DFT (r2SCAN) predicts that K3PbIrO6 (R-3c, No. 167) has an average volume of potassium atoms by Bader partitioning of 19.1 Å³, an average volume of lead atoms by Bader partitioning of 19.4 Å³, an average volume of iridium atoms by Bader partitioning of 10.9 Å³ and an average volume of oxygen atoms by Bader partitioning of 15.3 Å³.